Computed values

low-density amorphous InGaZnO4 (5.24 g/cm³), O atom (bonded to 1 In and 2 Ga; 2.79 Å from the defect) at an O vacancy (charge +2; the missing O was bonded to 2 Ga and 1 Zn; nearest metals Zn at 2.8 Å, Ga at 3.0 Å, Ga at 3.1 Å, Ga at 3.1 Å and Zn at 3.1 Å) / HSE06 on r²SCAN geometries (remark: such values missed their lab check; a learned potential made the glass; includes a lasting rearrangement of the glass) / quadrupole coupling C_Q of ¹⁷O: 6.01 MHz